Calculations on Hf₂ZrS₆ [#12] with GGA-PBE (remark: doubtful: it includes the strain energy of another functional's geometry) yield a formation energy of -1.63 eV per atom. With optB88-vdW, we obtain for MnP-type PdGe (remark: doubtful: it includes the strain energy of another functional's geometry) a formation energy of -0.34 eV per atom. Calculations on 4H-SnS₂ [#186] with SCAN (remark: doubtful: it includes the strain energy of another functional's geometry) yield a formation energy of -0.46 eV per atom. Experiment gives SnS2 (hexagonal, P-3m1) a formation enthalpy of -153.6 kJ/mol (298.15 K). Calculations on TaW2MoN4 [P3m1] with r²SCAN (remark: doubtful: it includes the strain energy of another functional's geometry) yield a formation energy of -0.53 eV per atom. With r²SCAN, we obtain for Hf₂Zr₂CN₃ [#65] a formation energy of -1.76 eV per atom. With WC, we obtain for a 2D sheet of BiSbSe₃ (remark: doubtful: it includes the strain energy of another functional's geometry) a formation energy of -0.29 eV per atom. Calculations on NaBiSe₂ [#141] with SevenNet-l3i5 (machine-learned potential) yield a formation energy of -0.71 eV per atom. With revTPSS, we obtain for Ta₃Al₂SiC₅ [#1] (remark: doubtful: it includes the strain energy of another functional's geometry) a formation energy of -0.10 eV per atom.